At the PBE level, MgO(100) (space group P42/mnm) (13.9 Å film) shows a mean nearest-neighbour distance of 1.934 Å, a slab thickness between the outermost nuclei of 11.46 Å and a minimum atomic pair distance r_min of 1.871 Å.

According to PBEsol, AlIn2As2Sb(11-20) (space group P3m1) (6.5 Å film) has a mean nearest-neighbour distance of 2.577 Å, a slab thickness between the outermost nuclei of 5.263 Å and a minimum atomic pair distance r_min of 2.429 Å.

According to PBEsol, the (100) surface of CrFeAs (space group P4/nmm) (7.1 Å film) (remark: doubtful) has a mean nearest-neighbour distance of 2.371 Å, a slab thickness between the outermost nuclei of 5.697 Å and a minimum atomic pair distance r_min of 2.346 Å.

At the LDA level, HgCdSTe(11-20) (space group P3m1) (8.7 Å film) shows a mean nearest-neighbour distance of 2.526 Å, a slab thickness between the outermost nuclei of 7.397 Å and a minimum atomic pair distance r_min of 2.423 Å.

At the PBEsol level, the (110) surface of Ti2AuCu (space group P4mm) (9.0 Å film) shows a mean nearest-neighbour distance of 2.590 Å, a slab thickness between the outermost nuclei of 6.787 Å and a minimum atomic pair distance r_min of 2.494 Å.

According to PBE+D3(BJ), a free-standing 2D crystal of In2O2ClBr (space group Pmm2) (1 layer) has a mean nearest-neighbour distance of 2.304 Å, a thickness between the outermost atoms of 5.813 Å, an a-axis length of 3.601 Å and a b-axis lattice constant of 4.088 Å.

According to r2SCAN, half-Heusler CoTiSb(110) (8.3 Å film) has a mean nearest-neighbour distance of 2.404 Å, a slab thickness between the outermost nuclei of 6.649 Å and a minimum atomic pair distance r_min of 2.251 Å.

At the PBEsol level, FeMnGe4(100) (space group I422) (11.7 Å film) shows a mean nearest-neighbour distance of 2.416 Å, a slab thickness between the outermost nuclei of 10.74 Å and a minimum atomic pair distance r_min of 2.341 Å.